First-principles data

According to PBEsol on HSE06 bands + SOC, tetragonal ordered AlP₀.₅Sb₀.₅ (space group P-4m2) (under uniaxial strain of +1.5% in the [001] direction) (remark: doubtful) has a one-third of the trace of the electron mobility tensor at 300 K of 664.0 cm² V⁻¹ s⁻¹, a μn (∥ stress, 300 K) of 955.9 cm² V⁻¹ s⁻¹, a μn (⊥ stress, avg., 300 K) of 518.1 cm² V⁻¹ s⁻¹, a μh (300 K, directional average) of 663.7 cm² V⁻¹ s⁻¹ and a 300 K mobility of holes in the loading direction of 439.5 cm² V⁻¹ s⁻¹. According to PBEsol on HSE06 bands + SOC, rhombohedral ordered Ga₀.₅Al₀.₅P (space group R3m) has a one-third of the trace of the electron mobility tensor at 300 K of 304.2 cm² V⁻¹ s⁻¹, a μe,ab (300 K) of 282.3 cm² V⁻¹ s⁻¹, a 300 K electron mobility along the crystallographic c-axis of 348.1 cm² V⁻¹ s⁻¹, a μh (300 K, directional average) of 146.5 cm² V⁻¹ s⁻¹, an in-plane (ab) hole mobility at 300 K of 159.7 cm² V⁻¹ s⁻¹ and an out-of-plane (c-axis) hole mobility at 300 K of 120.1 cm² V⁻¹ s⁻¹. According to PBEsol on HSE06 bands + SOC, trigonal MgZnSSe (space group P3m1) ((0001) in-plane biaxial strain of -1%) has a one-third of the trace of the electron mobility tensor at 300 K of 322.9 cm² V⁻¹ s⁻¹, an average electron mobility in the strained plane at 300 K of 326.6 cm² V⁻¹ s⁻¹, a μe at 300 K (⊥ strained plane) of 315.6 cm² V⁻¹ s⁻¹, a μh (300 K, directional average) of 24.79 cm² V⁻¹ s⁻¹, a 300 K average hole mobility in the plane of the applied strain of 34.57 cm² V⁻¹ s⁻¹ and a p-type carrier mobility at 300 K, perpendicular to the plane of applied strain of 5.232 cm² V⁻¹ s⁻¹. At the PBEsol on HSE06 bands + SOC level, trigonal In₂AlN₃ (space group P3m1) shows a one-third of the trace of the electron mobility tensor at 300 K of 1607 cm² V⁻¹ s⁻¹, a μe,ab (300 K) of 1546 cm² V⁻¹ s⁻¹, a 300 K electron mobility along the crystallographic c-axis of 1729 cm² V⁻¹ s⁻¹, a μh (300 K, directional average) of 53.53 cm² V⁻¹ s⁻¹, an in-plane (ab) hole mobility at 300 K of 72.79 cm² V⁻¹ s⁻¹ and an out-of-plane (c-axis) hole mobility at 300 K of 15.01 cm² V⁻¹ s⁻¹. At the PBEsol on HSE06 bands + SOC level, rhombohedral ordered ZnS₀.₅Te₀.₅ (space group R3m) shows a one-third of the trace of the electron mobility tensor at 300 K of 489.9 cm² V⁻¹ s⁻¹, a μe,ab (300 K) of 478.6 cm² V⁻¹ s⁻¹, a 300 K electron mobility along the crystallographic c-axis of 512.7 cm² V⁻¹ s⁻¹, an average electron mobility in the strained plane at 300 K of 478.6 cm² V⁻¹ s⁻¹, a μe at 300 K (⊥ strained plane) of 512.7 cm² V⁻¹ s⁻¹ and a μh (300 K, directional average) of 183.2 cm² V⁻¹ s⁻¹. According to PBEsol on HSE06 bands + SOC, zinc-blende ZnS (space group F-43m) (+0.8% biaxial strain in the (001) plane) has a one-third of the trace of the electron mobility tensor at 300 K of 453.4 cm² V⁻¹ s⁻¹, an average electron mobility in the strained plane at 300 K of 453.9 cm² V⁻¹ s⁻¹, a μe at 300 K (⊥ strained plane) of 452.5 cm² V⁻¹ s⁻¹, a μh (300 K, directional average) of 52.14 cm² V⁻¹ s⁻¹, a 300 K average hole mobility in the plane of the applied strain of 49.27 cm² V⁻¹ s⁻¹ and a p-type carrier mobility at 300 K, perpendicular to the plane of applied strain of 57.88 cm² V⁻¹ s⁻¹. When unstrained ZnS (cubic, F-43m) is measured, the hole mobility is 0.001 m²/(V s) (298 K). When unstrained ZnS (sphalerite, F-43m) is measured, the electron mobility is 180 cm²/(V s) (298 K). At the PBEsol on HSE06 bands + SOC level, rhombohedral AlBN₂ (space group R3m) shows a one-third of the trace of the electron mobility tensor at 300 K of 247.8 cm² V⁻¹ s⁻¹, a μe,ab (300 K) of 215.7 cm² V⁻¹ s⁻¹, a 300 K electron mobility along the crystallographic c-axis of 312.1 cm² V⁻¹ s⁻¹, an average electron mobility in the strained plane at 300 K of 215.7 cm² V⁻¹ s⁻¹ and a μe at 300 K (⊥ strained plane) of 312.1 cm² V⁻¹ s⁻¹. According to PBEsol on HSE06 bands + SOC, antifluorite lithium telluride has a one-third of the trace of the electron mobility tensor at 300 K of 125.7 cm² V⁻¹ s⁻¹ and a μh (300 K, directional average) of 49.40 cm² V⁻¹ s⁻¹.